Computed values

2H-MoS2, defect pair of a substitutional Re impurity at the Mo site and a substitutional F impurity at the S site (ReMo–FS), 2H polytype, at the measured lattice, charge 0, atom: Re with 5 S at 2.31 to 2.37 Å and 1 F at 2.94 Å, part of the defect by DFT-r2SCAN -> ground-state Bader charge of Re 0.86 e
gas-phase abstraction TaH3Cp2 + CH3 → TaH2Cp2 + CH4 by ωB97M-V//ωB97X-D3(BJ) (remark: this method missed its lab check on activation energies; strong spin-orbit coupling is left out) -> ΔH‡ (298 K, doublet path, vs. separated reactants) 6.5 kJ/mol
PdSi (space group Pnma), cleavage on the (100) plane, MnP-type structure, axes b < a < c, cut between atomic planes 0.83 Å apart, with Si outermost on both sides by PBEsol on rescaled r2SCAN geometries (remark: not checked against measurements) -> sum of the unrelaxed surface energies of the two cleavage faces (γ1 + γ2) 3.83 J m-2, ideal cleavage strength (rigid separation, estimated at the opening where the r2SCAN stress peaks) 27.1 GPa
amorphous In-Ga-Zn oxide (In:Ga:Zn = 2:1:3), O atom (neighbours Zn at 2.02 Å (which has 4 O), Zn at 2.04 Å (4 O), In at 2.12 Å (5 O), Zn at 2.21 Å (5 O); 2.69 Å from the defect) at an O vacancy (charge +2; the missing O was bonded to 2 In and 1 Zn; nearest metals Zn at 2.1 Å, In at 2.2 Å, In at 2.3 Å, In at 3.3 Å and Zn at 3.5 Å) by r2SCAN with half a core hole (remark: such values missed their lab check; a learned potential made the glass) -> oxygen K-edge absorption threshold shift ΔE relative to the same atom in the absence of the defect -0.67 eV, change in oxygen K-edge X-ray absorption centroid energy from that of the same atom without the defect 0.46 eV
ZB GaAs, Si interstitial defect (Si(i)), N_defect = 1E+20 cm-3, zero defect charge by r2SCAN + T-matrix and Boltzmann transport (remark: this method missed its lab check; its structure depends on the supercell's size) -> average phonon-defect scattering rate at 0.5 THz 1.0 ns⁻¹, average phonon-defect scattering rate at 1 THz 110 ns⁻¹, average phonon-defect scattering rate at 1.5 THz 59 ns⁻¹, average phonon-defect scattering rate at 2 THz 86 ns⁻¹, average phonon-defect scattering rate at 3 THz 79 ns⁻¹, average phonon-defect scattering rate at 4 THz 36 ns⁻¹
fluorinated monoclinic HfO2(-111), with 18.3 F per nm², top Hf atom (originally bonded to 6 F; already out on the surface, 6.3 Å from its lattice site) carrying 4 NMe2 (the surface has 4 F fewer), in a rebuilt form of the surface, 1.31 nm² cell by r2SCAN+rVV10 (remark: includes a rearrangement of the surface; the surface has many rebuilt forms, and lower ones may exist; the surface is metastable, as it has a lower form) -> atoms-in-molecules (AIM) Bader charge of Hf 2.51 e, total net charge on the ligands (Bader) -2.08 e, outward displacement of the Hf atom -0.30 Å, length of the shortest bond between Hf and a surface atom 2.23 Å, number of unbroken bonds between the Hf atom and the surface 2
amorphous 2:3:1 indium-gallium-zinc oxide, Ga atom (bonded to 5 O; 2.64 Å from the defect) at interstitial H (charge -1; as a hydroxyl; nearest metals In at 2.3 Å, Ga at 2.5 Å, Ga at 2.6 Å, Ga at 2.7 Å and Zn at 3.0 Å) by DFT-r2SCAN (remark: such values missed their lab check; a learned potential made the glass; metals trap two of the electrons, and in HSE06 such forms are almost never as stable as charge +1; includes a lasting rearrangement of the glass) -> ⁷¹Ga quadrupole coupling constant (C_Q) -15.9 MHz, asymmetry parameter η of the electric field gradient tensor 0.52
hydroxyl-covered α-Al2O3(1-102) with terminal OH at 4.1/nm² and bridge-bonded OH at 4.1/nm², band of the rock of CH3 bonded to Si (mixed with the antisymmetric Si-C stretch of CH3 bonded to Si; the 3rd highest in wavenumber of 3 such; 2 modes per cell) at the reacting site after the step O-H* + SiMe3(NMe2) → O-SiMe3* + HNMe2, simulation cell of 1.2 nm² by rev-vdW-DF2 (remark: such values missed their lab check in r2SCAN+rVV10; the product may have lower forms) -> harmonic vibrational frequency (intensity-weighted average) 659 cm⁻¹
a single Mn adatom on TiN(111), with a full layer of NH in the places of the next N by r2SCAN+rVV10 (remark: this method missed its lab check on metal adatoms; functionals disagree on its spin; an idealized termination) -> adsorption energy relative to the free atom (negative = bound) -2.284 eV
reaction HCHO* → HCO* + H* on Ru(0001) precovered with 1.3 DMPD per nm², 1.59 nm² cell, dmpd: 2,4-dimethylpentadienyl by harmonic transition-state theory on RPBE//rev-vdW-DF2 -> base-10 logarithm of the forward reaction rate constant in s⁻¹ at 200 °C 11.9, base-10 logarithm of the forward reaction rate constant in s⁻¹ at 300 °C 12.2, base-10 logarithm of the forward reaction rate constant in s⁻¹ at 400 °C 12.4
monoclinic HfO2 (space group P21/c), Al on Hf's site next to Ba on Hf's site, charge -3 by DFT-r2SCAN -> Bader atomic charge at a single O site (distance to defect centre: 1.1 Å) -1.44 e, Bader atomic charge at a single O site (distance to defect centre: 2.0 Å) -1.39 e, Bader atomic charge at a single O site (distance to defect centre: 2.2 Å) -1.41 e, Bader atomic charge at a single O site (distance to defect centre: 2.8 Å) -1.33 e, Bader atomic charge at a single Hf site (distance to defect centre: 2.9 Å) 2.63 e, Bader atomic charge at a single Hf site (distance to defect centre: 3.0 Å) 2.60 e
cod adsorbed on Al/Cu-terminated η2-CuAl(001) (axes b < c < a), cod: 1,5-cyclooctadiene by rev-vdW-DF2 -> change in zero-point energy upon adsorption -0.03 eV, q_Bader(ads) -1.31 e, ΔWF on adsorption, 1.23 nm² per adsorbate 0.15 eV, highest-frequency harmonic mode of the adsorbate 3040 cm⁻¹
cubic AlAs, substitutional Cr impurity at the Al site (CrAl), q = -1, 4 unpaired spins by DFT-PBEsol (remark: from a small supercell, whose images affect the defect strongly; sensitive to a small gap between the defect's levels) -> smallest eigenvalue of the on-site force-constant matrix of Cr 7.1 eV/Å², middle eigenvalue of the on-site force-constant matrix of Cr 9.4 eV/Å², Cr self-force constant along the stiffest principal axis 9.6 eV/Å²
antipolar HfO2 (orthorhombic, Pbca, No. 61) with site occupancies of 12.5% Gd (cation) and 6.25% F (anion), stress-free, Hf28Gd4O60F4 SQS supercell, one configuration by r2SCAN+rVV10 -> volume per cation site 34.01 Å^3
4H-SiC (space group P6_3mc), defect pair of a substitutional Ti impurity at the Si site and a substitutional Mg impurity at the Si site (TiSi–MgSi), kk configuration on Si sites, total magnetic moment 2 μ_B for q = 0 and 1 μ_B for q = -1 by DFT-HSE06 (remark: the spin is unsure) -> trap level Et − Ev (0/-1) 0.63 eV, trap depth Ec − Et (0/-1) 2.51 eV
MgO (space group Fm-3m), Ni on Mg's site, in its lowest form at each charge by DFT-HSE06 (remark: not checked against measurements) -> relaxation volume in charge state +1 with the Fermi level at the valence band maximum -2.0 Å^3, relaxation volume at charge +1, Fermi level at the bottom of the conduction band 8.4 Å^3